Calculated properties

Task: estimate the r2SCAN+rVV10 result for the reaction N-H* + HfCp(NMe2)3 → N-Hf(NMe2)3* + CpH (HfCp(NMe2)3 = (cyclopentadienyl)tris(dimethylamido)hafnium) on α-cristobalite SiO2(101) with 4.9 NH2 per nm² (1.63 nm² cell) (remark: the slab has a lower form; the surface is metastable, as it has a lower form).
Answer: bond distance of the new Hf-N bond in the final state 2.07 Å

Q: What does r2SCAN+rVV10 give for the reaction O-H* + HfCl4 → O-HfCl3* + HCl at a full inhibitor layer of trichloro(propyl)silane (bound by Si(nPr)Cl3 + H* → SiC3H7Cl2* + HCl; 2.5 per nm²), less one molecule per cell, on a-HfO₂ (6.7 OH/nm²) (1.19 nm² cell) (remark: not checked against measurements; one patch of a glass that a learned potential made)?
A: The transition-state level, with the zero of energy at the separated reactants is -0.94 eV, the surface reaction barrier starting from the adsorbed state is 0.94 eV, the ΔE‡ shift of the TS level by the inhibitor (inhibited − uninhibited, best site on each) is 0.70 eV, the energy of the adsorbed products relative to the separated reactants is -1.20 eV and the ΔE, separated reactants → separated products is -0.91 eV.

Task: estimate the transition-state theory on optB88-vdW//r2SCAN+rVV10 result for tris(acetylacetonato)ruthenium adsorbed on a full inhibitor layer of aniline (bound by aniline → C6H6N* + ½ H2; 1.9 per nm²), less one molecule per cell, on bare Ru(0001) (1.57 nm² cell, gas at 10 Pa) (remark: not checked against measurements; with estimated vibrations).
Answer: lg θeq for molecular adsorption at 250 °C, with no reactions considered 0.0

Q: What does r2SCAN+rVV10 give for the reaction Mo(CO)6 → Mo(CO)5* + CO* at a full inhibitor layer of iodoethane (bound by EtI → C2H5* + I*; 1.7 per nm²), less one molecule per cell, on bare TiN(100) (1.78 nm² cell) (remark: not checked against measurements; from a constrained structure, not a true saddle; its electronic state is in doubt)?
A: The transition-state level, with the zero of energy at the separated reactants is -0.85 eV, the surface reaction barrier starting from the adsorbed state is 0.62 eV and the ΔE‡ shift of the TS level by the inhibitor (inhibited − uninhibited, best site on each) is 0.24 eV.

Q: What does optB88-vdW//r2SCAN+rVV10 give for MoCl5 adsorbed on a full inhibitor layer of (3-aminopropyl)triethoxysilane (bound by APTES → SiC7H18NO2* + C2H5O*; 1.3 per nm²) on bare W(110) (1.48 nm² cell) (remark: not checked against measurements; the adsorbed precursor is ionized, so this holds only at about one per cell; the reference layer relaxed to a lower form)?
A: The E_ads of the molecule (negative = bound) is -2.50 eV.

Task: estimate the transition-state theory on r2SCAN+rVV10 result for (1-ethyl-1,4-cyclohexadiene)(ethylbenzene)ruthenium adsorbed on a full inhibitor layer of acetic acid (bound by AcOH → C2H3O2* + ½ H2; 6.7 per nm²), less one molecule per cell, on bare (111) face of copper (1.48 nm² cell, gas at 10 Pa) (remark: not checked against measurements; with estimated vibrations).
Answer: lg θeq for molecular adsorption at 250 °C, with no reactions considered -8.9